DFT results

- the reaction O2* → 2 O* on Rh(111) precovered with 9.9 O per nm², 1.01 nm² cell: r²SCAN+rVV10//rev-vdW-DF2 (remark: not checked against measurements; the layer rearranges into a higher form than its reference, and a lower one may exist; the search may have missed a lower arrangement of the layer; the slab's lower magnetic state isn't used) reaction energy at infinite separation of the adsorbed species -1.67 eV
- pair of neutral Mo and Os atoms in vacuum, lowest-lying state found, measured from the free-atom dissociation limit: scalar-relativistic Hartree-Fock (remark: not checked against measurements) pair potential V(r) at r = 0.8 Å 651.9 eV, pair potential V(r) at r = 0.9 Å 385.8 eV, pair potential V(r) at r = 1 Å 231.0 eV